4H-SiC (P63mc), Se on C's site, on the hexagonal site of C, net spin 0 μB at charge +2 and 1 μB at charge +1 / r²SCAN + one-dimensional multiphonon theory with HSE06 coupling (remark: from an extrapolated curve; near or past the s-wave limit, so it only shows fast capture; such values missed their lab check badly, and real capture can be far faster) / direct multiphonon capture cross-section at 300 K (electron capture at charge +2): 5.7e-13 cm²
β-Si3N4 (P6_3/m), As at the Si position, net spin 0 μB at charge +1 and 1 μB at charge 0 / r²SCAN + one-dimensional multiphonon theory with HSE06 coupling (remark: one charge is never the lowest (negative U); such values missed their lab check badly, and real capture can be far faster) / direct multiphonon capture cross-section at 300 K (hole capture at charge 0): 2e-18 cm²
monoclinic HfO2 (P21/c), interstitial Ti, net spin 1 μB at charge +1 and 0 μB at charge 0 / DD-r²SCAN + one-dimensional multiphonon theory with HSE06 coupling (remark: the spin is unsure; near or past the s-wave limit, so it only shows fast capture; such values missed their lab check badly, and real capture can be far faster) / direct multiphonon capture cross-section at 300 K (electron capture at charge +1): 6.3e-13 cm²